Calculated properties

According to TPSS, a two-dimensional structure of molybdenum diselenide (+2.4% uniaxial strain in its plane, at right angles to a shortest lattice vector) (remark: without LO-TO splitting) has a highest Γ-point phonon frequency of 347 cm-1.
At the SevenNet-l3i5 (machine-learned potential) level, Pb2ZrTiO6 (Amm2) (-1% uniaxial strain along [100]) shows an atomic volume of 14.6 A^3/atom.
At the PET-OMAD-S (machine-learned potential) level, Rb2SeBr6 (Fm-3m) (on the lattice of K2SeBr6) shows an incompressibility of 17 GPa.
At the PBEsol level, ordered NiSe0.5Te0.5 (P-4m2) shows an electronic DOS in a window of about ±0.4 eV centered on the Fermi energy of 0.937 states/eV per atom.
At the PBE level, rock-salt tin arsenide (Fm-3m) shows an electronic DOS in a window of about ±0.2 eV centered on the Fermi energy of 0.336 states/eV per atom, an average band velocity magnitude at EF of 14.27 10⁵ m/s, a Drude ħω_p (rms average over x, y and z) of 8.503 eV and a ⟨ρλ⟩ (orientational average) of 9.798 10⁻¹⁶ Ω m².
At the PBE+D3(BJ) level, CdI2-type hafnium diselenide shows an elastic stiffness constant C33 of 46.44 GPa, an elastic stiffness constant C44 of 14.37 GPa and a Poisson's ratio (Voigt–Reuss–Hill average) of 0.204.
According to WC, Ga5PAs4 (I-4) (+1.5% biaxial strain in the (001) plane, other dimensions held) has a strain energy Es of 5.065 meV atom⁻¹ and an average in-plane stress (σxx + σyy)/2 (tensile > 0) of 2.352 GPa.
At the AM05 level, ordered In0.8Al0.2P (Imm2) shows a conduction-band effective mass of 0.08 mₑ.